DFT results

## SnGe3O8 in P2/m, #10, Se_O (site 3 of 4), 1 of 32 replaced
MACE-MPA-0+D3(BJ) (machine-learned potential) results
ΔE_sub: 5.5 eV

## In8P4As3Sb in Cm, Sn substituting for In (site 7 of 8), 1 in 16
DFT-HSE06 results
remark: doubtful: it includes the strain energy of another functional's geometry
ΔE_sub: 1.2 eV

## antiperovskite Ca3TlN, Pb_Ca, 1 of 24 replaced
DFT-PBEsol results
remark: doubtful
ΔE_sub: 1.1 eV

## LaPdSi in P63/mmc, #194, Sn_Si, 1 of 8 replaced
optPBE-vdW results
ΔE_sub: 0.3 eV

## WMoSTe3 in Cm, #8, Sb_Te (site 1 of 3), 1 of 12 replaced
GAM results
remark: doubtful: it includes the strain energy of another functional's geometry
ΔE_sub: 1.0 eV

## Hf2Ge in I4/mcm, #140, Nb_Hf, 1 of 16 replaced
DFT-r2SCAN results
ΔE_sub: 0.3 eV

## C15 NbCr2, Cd_Cr, 1 of 16 replaced
MACE-MPA-0 (machine-learned potential) results
ΔE_sub: 1.8 eV

## CsCl2 in I4/mmm, #139, K_Cs, 1 of 10 replaced
DFT-PBEsol results
ΔE_sub: 0.2 eV

## sudovikovite (platinum diselenide), Cd_Pt, 1 of 9 replaced
r2SCAN+rVV10 results
remark: doubtful: it includes the strain energy of another functional's geometry
ΔE_sub: 0.8 eV

## Sc2C3N6 in R-3c, #167, B_C, 1 of 12 replaced
DFT-HSE06 results
ΔE_sub: 1.0 eV

## PdIn2 in C2/m, #12, Ge_In (11-fold site), 1 of 24 replaced
MACE-MPA-0 (machine-learned potential) results
ΔE_sub: 0.3 eV

## cubic hafnium(IV) nitride in I-43d, #220, Ir_Hf, 1 of 12 replaced
r2SCAN+rVV10 results
ΔE_sub: 7.5 eV

## Ga4Al4NP7 in P1, #1, Zn_Ga (site 1 of 4), 1 of 8 replaced
SevenNet-0 (machine-learned potential) results
ΔE_sub: 0.3 eV

## Sr2As in I4/mmm, #139, P_As, 1 of 10 replaced
DFT-PBEsol results
ΔE_sub: 0.2 eV

## VCoNi3Si7 in Amm2, As substituting for Si (site 3 of 5), 1 in 14
DFT-r2SCAN results
ΔE_sub: 1.0 eV

## infinite-layer CaCuO2, Nb_Cu, 1 of 8 replaced
r2SCAN+SOC results
ΔE_sub: -3.2 eV

## Sr3MgP in Pm-3m, #221, As_P, 1 of 8 replaced
PET-OMat-S (machine-learned potential) results
ΔE_sub: 0.1 eV

## magnesium orthovanadate in Cmce, #64, Bi_Mg (site 2 of 2), 1 of 6 replaced
DFT (LDA) results
remark: doubtful: it includes the strain energy of another functional's geometry
ΔE_sub: 5.8 eV

## V5BGe3 in P63/mcm, #193, C_B, 1 of 4 replaced
DFT (LDA) results
remark: doubtful: it includes the strain energy of another functional's geometry
ΔE_sub: 0.4 eV

## calcium digermanide in P-3m1, #164, Y_Ca (7-fold site), 1 of 12 replaced
DFT-HSE06 results
ΔE_sub: 0.2 eV

## Ba2AuSb in P4/mmm, #123, La_Ba, 1 of 16 replaced
PET-OMAD-S (machine-learned potential) results
ΔE_sub: -0.4 eV

## Sc4TiAl3 in P4/mmm, #123, Lu_Sc, 1 of 16 replaced
DFT-PBEsol results
ΔE_sub: 0.2 eV

## Ag2CuSbS4 in I-42m, #121, Te_S, 1 of 16 replaced
r2SCAN+SOC results
remark: doubtful: it includes the strain energy of another functional's geometry
ΔE_sub: 0.6 eV

## In3Cu2Co2Sb3 in P3m1, #156, Ru_Co (next to 1 Cu, 1 In and 6 Sb), 1 of 6 replaced
DFT-HSE06 results
remark: doubtful: it includes the strain energy of another functional's geometry
ΔE_sub: -0.8 eV

## CaFeSbO5 in C2/c, #15, Cd_Fe, 1 of 4 replaced
DFT-HSE06 results
ΔE_sub: 4.3 eV

## Nb2Al in I4/mcm, #140, Zn_Al, 1 of 16 replaced
DFT-r2SCAN results
ΔE_sub: 0.5 eV

## Rh7Co in Fm-3m, #225, Fe_Co, 1 of 4 replaced
DFT-HSE06 results
remark: not the ground state
ΔE_sub: -0.5 eV

## CrPt6In in P4/mmm, #123, Nb_Cr, 1 of 4 replaced
BEEF-vdW results
remark: doubtful: it includes the strain energy of another functional's geometry
ΔE_sub: -2.2 eV

## Zr4TiC5 in C2/m, #12, Na_Zr (site 1 of 2), 1 of 12 replaced
DFT-r2SCAN results
ΔE_sub: 7.1 eV

## tetragonal yttrium dicarbide, Cl_C, 1 of 16 replaced
DFT-r2SCAN results
ΔE_sub: 1.4 eV

## Nb2W2S5Se3 in P1, Cl substituting for Se (site 1 of 3), 1 in 6
r2SCAN+rVV10 results
ΔE_sub: 0.3 eV

## FrCuF3 in I4/mcm, #140, Ga_Cu, 1 of 6 replaced
DFT-r2SCAN results
ΔE_sub: -3.6 eV